First-principles data

* tetragonal DyAgTe₂ (space group P-42₁m): r²SCAN ΔH_f -1.09 eV atom⁻¹
* monoclinic La₄YTe₇ (space group C2/m): r2SCAN+rVV10 net spin moment 0.00 μ_B/atom
* BaCuTe2 (space group P4/nmm): r2SCAN+rVV10 volume per atom 30.5 Å3/atom
* orthorhombic Zr₂Rh₃Pd₃ (space group Pmmm), compare: mixture: RPBE V_0 (RPBE) 16.23 Å3/atom, RPBE enthalpy of formation ΔH_f at 0 K -0.710 eV atom⁻¹, largest magnetic moment on any atom in GGA-RPBE 0.00 μB
* orthorhombic YPdAg (space group Pnma): r²SCAN mass density 8.16 g/cm^3, E_hull (compound itself excluded from the hull) -6 meV per atom, E_coh per atom 4.34 eV atom⁻¹, DOS at E_F 0.48 per eV per atom
* monoclinic Ba₅Sb₂O₂ (space group C2/m): r²SCAN mass density 4.45 g/cm^3, E_hull (compound itself excluded from the hull) 137 meV per atom, E_coh per atom 4.18 eV atom⁻¹
* Rb16SrHg7F32 (space group P4/mmm): r²SCAN ΔH_f -2.50 eV atom⁻¹
* La3Pd3Zn8 (space group Immm), (001) surface: r²SCAN (remark: on (001), S next to La, H to La and Zn) adsorption energy ΔE_ads of H₂S dissociated into neighboring fragments, calculated with r2SCAN -2.18 eV